r²SCAN+U gives V$_{3}$Ti$_{2}$Li$_{4}$O$_{9}$ (C2/m) an E$_{form}$ of -2.6 eV atom⁻¹.

PBE gives Re$_{2}$OsS$_{4}$Cl$_{2}$ (C2/m) an E$_{form}$ of -0.6 eV atom⁻¹.

r²SCAN gives Al$_{4}$LaCsSi$_{4}$ (P-3m1) an E$_{form}$ of -0.2 eV atom⁻¹.

r²SCAN predicts that Li5NiSb2 (P-6m2) has an E$_{form}$ of -0.5 eV atom⁻¹.